formula  symmetry  method  result
LaY2Cu6  P6/mmm  r2SCAN meta-GGA  unscreened free-carrier plasma energy ħω_p 4.92 eV; minimum unscreened plasma energy over polarizations 4.37 eV; energy of the lowest-lying plasmon 12.15 eV; negative of the ratio of the real to the imaginary part of the permittivity at 633 nm 1.8; absorptance averaged over the solar spectrum in the opaque limit 30 %; visible transmittance T$_{vis}$ at a film thickness of 10 nm 50 %
tetragonal RhTiSr  P4/nmm  r2SCAN meta-GGA  unscreened free-carrier plasma energy ħω_p 2.59 eV; minimum unscreened plasma energy over polarizations 1.38 eV; energy of the lowest-lying plasmon 10.61 eV; absorptance averaged over the solar spectrum in the opaque limit 51 %; visible transmittance T$_{vis}$ at a film thickness of 10 nm 32 %; spectral width of the hyperbolic regime 0.04 eV
tetragonal AgZrY$_{2}$  P4/mmm  r2SCAN meta-GGA  unscreened free-carrier plasma energy ħω_p 3.38 eV; minimum unscreened plasma energy over polarizations 3.27 eV; energy of the lowest-lying plasmon 12.42 eV; negative of the ratio of the real to the imaginary part of the permittivity at 633 nm 0.34; absorptance averaged over the solar spectrum in the opaque limit 39 %; visible transmittance T$_{vis}$ at a film thickness of 10 nm 28 %
orthorhombic Bi$_{3}$Rh$_{2}$La  Pmc2$_{1}$  r2SCAN meta-GGA  unscreened free-carrier plasma energy ħω_p 2.84 eV; minimum unscreened plasma energy over polarizations 2.56 eV; energy of the lowest-lying plasmon 14.15 eV; absorptance averaged over the solar spectrum in the opaque limit 43 %; visible transmittance T$_{vis}$ at a film thickness of 10 nm 23 %; spectral width of the hyperbolic regime 0.00 eV
tetragonal GaPd$_{6}$Ge  I-42m  r2SCAN meta-GGA  unscreened free-carrier plasma energy ħω_p 3.83 eV; minimum unscreened plasma energy over polarizations 3.04 eV; negative of the ratio of the real to the imaginary part of the permittivity at 633 nm 0.18; absorptance averaged over the solar spectrum in the opaque limit 39 %; visible transmittance T$_{vis}$ at a film thickness of 10 nm 20 %; spectral width of the hyperbolic regime 0.00 eV
tetragonal InVTi$_{2}$  P4/mmm  r2SCAN meta-GGA  unscreened free-carrier plasma energy ħω_p 2.63 eV; minimum unscreened plasma energy over polarizations 1.15 eV; energy of the lowest-lying plasmon 14.43 eV; absorptance averaged over the solar spectrum in the opaque limit 47 %; visible transmittance T$_{vis}$ at a film thickness of 10 nm 18 %; spectral width of the hyperbolic regime 0.00 eV
tetragonal Pd$_{2}$ScBa  P4/mmm  r2SCAN meta-GGA  unscreened free-carrier plasma energy ħω_p 4.36 eV; minimum unscreened plasma energy over polarizations 3.48 eV; energy of the lowest-lying plasmon 9.34 eV; negative of the ratio of the real to the imaginary part of the permittivity at 633 nm 0.46; absorptance averaged over the solar spectrum in the opaque limit 44 %; visible transmittance T$_{vis}$ at a film thickness of 10 nm 36 %
monoclinic HfSc$_{5}$N$_{4}$  C2/m  r2SCAN meta-GGA  unscreened free-carrier plasma energy ħω_p 2.71 eV; minimum unscreened plasma energy over polarizations 1.90 eV; energy of the lowest-lying plasmon 13.98 eV; negative of the ratio of the real to the imaginary part of the permittivity at 633 nm 0.15; absorptance averaged over the solar spectrum in the opaque limit 50 %; visible transmittance T$_{vis}$ at a film thickness of 10 nm 45 %